DFT results

At the transition-state theory on RPBE//r2SCAN+rVV10 level, the reaction SiH3CH3(g) → SiH2CH3* + H* (dissociative adsorption) at the two atoms of one dimer (bare Si and bare Si) on otherwise H-covered Si(001) with a (2×1) reconstruction (2.36 nm² surface cell) (remark: r2SCAN+rVV10 missed its lab check on barriers) shows a log10(rate/s⁻¹) per free site from the gas at 1 Torr, 400 °C of -1.4, a log10(rate/s⁻¹) per free site from the gas at 1 Torr, 600 °C of -0.7, a log10(rate/s⁻¹) per free site from the gas at 1 Torr, 800 °C of -0.2 and a log10(rate/s⁻¹) per free site from the gas at 1 Torr, 1000 °C of 0.2.

According to transition-state theory on ωB97M-V//r2SCAN+rVV10 with a CCSD(T) cluster correction, the etch step (*CH2)2(*O)SiF + H(g) → (*CH2)(*O)SiHF + *CH2• (H• breaking the Si-C back bond, from the Si side; CH2 in place of two of the site's O neighbours) on α-cristobalite SiO2(101) with 4.9 Q3 silanols per nm² (1.63 nm² surface cell) (remark: this method missed its lab check on barriers; semilocal DFT tends to lower or remove radicals' barriers) has a log10(rate/s⁻¹) per free site, from the gas at 1 Torr and 25 °C of -12.1, a log10(rate/s⁻¹) per free site, from the gas at 1 Torr and 250 °C of -4.9 and a log10(rate/s⁻¹) per free site, from the gas at 1 Torr and 600 °C of -1.2.